We ran r²SCAN+rVV10 on WF6 adsorbed on fluorinated bixbyite In2O3(111), with 10.1 F per nm² (coverage 0.56 per nm², intact) (remark: one of several forms of this termination; a bond of the surface opens) and found that its length of the shortest adsorbate-to-surface F-In bond is 2.26 Å, its length of the shortest adsorbate-to-surface W-F bond is 2.02 Å and its largest change in W-F bond length on adsorption is 0.139 Å.